Simulation summary

Q: What does r²SCAN give for Zn4MnSe5 in Cm (remark: without LO-TO splitting)?
A: The top zone-centre optical mode is 235 cm^-1.

Task: estimate the r2SCAN+rVV10 result for CoFeS₂ in Aem2, no. 39 (remark: without LO-TO splitting).
Answer: top zone-centre optical mode 360 cm^-1